Computed values

When a neutral Nb-on-Ti antisite (11-fold site) in Ti5Nb (P6/mmm) (36-atom cell, Ti-rich) is calculated with DFT-PBE, the formation energy E_f is -0.11 eV.

We ran DFT-PBE on the (010) surface of SnGeSTe (Cm) (8.4 Å film) and found that its mean NN distance is 2.620 Å, its film thickness (nucleus to nucleus) is 6.581 Å and its shortest interatomic distance d_min is 2.421 Å.

When the (010) surface of Al3BP4 (Cm) (5.6 Å film) is calculated with PBE+D3(BJ), the ionization energy is 5.39 eV.

We ran DFT-PBE on a neutral C-on-N antisite defect (site 2 of 3) in Nb2Mo2CN3 (P3m1, trigonal) (32-atom cell) and found that its density of states N(E) averaged over approximately E_F ± 0.4 eV is 0.275 states/eV per atom.